At the HSEsol level, a (100)-oriented surface of BaAgGa3 in I4mm (9.0 Å thick) shows a work function of 3.39 eV.

At the r2SCAN+SOC level, a (110)-oriented surface of Sc3RhAu2 in P4/mmm (9.3 Å thick) shows a work function of 3.65 eV.

According to PBEsol, a (001)-oriented surface of nickel monogermanide in P4/nmm (14.4 Å thick) has a work function of 4.64 eV.

At the HSE12s level, a (110)-oriented surface of LaScZn2 in P4/mmm (9.7 Å thick) shows a work function of 3.36 eV.

At the HSE06+D3(BJ) level, a sheet of gray As in R-3m (4 layers) shows a work function of 4.32 eV. Experimentally, As (R-3m) has a work function of 4.79 eV (photoelectric).

At the PBEsol level, a (010)-oriented surface of NbPtSi in Pnma (3.8 Å thick) shows a work function of 4.60 eV.

According to r2SCAN, a (100)-oriented surface of YIr2P2 in P4/nmm (4.1 Å thick) has a work function of 4.35 eV.

According to HSE06, a (11-20)-oriented surface of TaVCrC2 in R3m (8.9 Å thick) (remark: doubtful) has a work function of 3.82 eV.

According to PBEsol, a (11-20)-oriented surface of Sr2Ca4La in P3m1 (9.7 Å thick) has a work function of 2.71 eV.

At the LDA level, a (100)-oriented surface of Mg2Y2Cu in Ibam (12.7 Å thick) shows a work function of 2.97 eV.

At the r2SCAN+rVV10 level, the (001) surface of V4Rh4Co in I4/mmm (5.5 Å film) (remark: doubtful) shows a work function of 4.35 eV.

At the r2SCAN level, the (110) surface of GaSn2Sb in I-42d (4.5 Å film) shows a work function of 4.34 eV.

According to HISS, a (101)-oriented surface of CrIr in P4/mmm (8.6 Å thick) has a work function of 5.06 eV.

At the r2SCAN+SOC level, a (10-10)-oriented surface of Li2IrSi3 in P63/mmc (4.3 Å thick) shows a work function of 4.04 eV.

At the BLYP level, a (11-20)-oriented surface of FeCo2Ni in R3m (7.4 Å thick) shows a work function of 3.56 eV.

According to LDA, a free-standing 2D crystal of InSbTe2 in P21/m (1L) has a work function of 4.32 eV.

According to HSE03, a (110)-oriented surface of disilicon carbide in I41/amd (6.9 Å thick) has a work function of 5.09 eV.

At the HSE06 level, a (110)-oriented surface of AuCu3 in Pmmm (6.4 Å thick) shows a work function of 4.88 eV.

At the rev-vdW-DF2 level, a (110)-oriented surface of TiNbC2 in P4/mmm (8.8 Å thick) shows a work function of 4.15 eV.

According to PBEsol, the (001) surface of Sr3AgIn in Cmcm (8.5 Å film) has a work function of 2.94 eV.

At the LDA level, a (100)-oriented surface of NiAg2Cu4 in I4mm (6.9 Å thick) (remark: doubtful: the cells may differ in a second way, such as a distortion that only some of them made, so their differences needn't come from the stated change) shows a work function of 4.65 eV.

According to mBEEF, a (100)-oriented surface of HfNb5C4 in C2/m (19.9 Å thick) has a work function of 4.25 eV.

At the LDA level, the (110) surface of NbVRu2 in P4/mmm (6.2 Å film) shows a work function of 4.61 eV.

According to BEEF-vdW, a (110)-oriented surface of ZrRuFeSn in F-43m (8.9 Å thick) has a work function of 4.32 eV.

At the PBEsol level, a (100)-oriented surface of MnCoSn4 in I422 (6.4 Å thick) shows a work function of 4.09 eV.

According to HSE06, the (10-10) surface of Fe2Rh3Cu in P-3m1 (3.6 Å film) has a work function of 4.20 eV.

According to r2SCAN, a (11-20)-oriented surface of Zr2ZnN in R-3m (8.1 Å thick) has a work function of 3.15 eV.

At the HSE12 level, a (110)-oriented surface of TiNi2Cu in P4/mmm (6.4 Å thick) shows a work function of 4.59 eV.

According to PBEsol, the (0001) surface of AmCl3 in P63/m (6.2 Å film) (remark: doubtful) has a work function of 6.06 eV.

At the r2SCAN level, a (110)-oriented surface of Y5ScCu4 in P4/mmm (4.8 Å thick) shows a work function of 3.00 eV.

At the MS1 level, a free-standing 2D crystal of Ti2Sn3Se10 in C2/m (1L) shows a work function of 5.92 eV.

According to r2SCAN, a thin (10-10)-oriented layer of SrPt2CuSi2 (thickness ≈ 11 Å, indices referred to the ordered cell, Ni substituted for the outermost Pt) has a work function of 4.38 eV.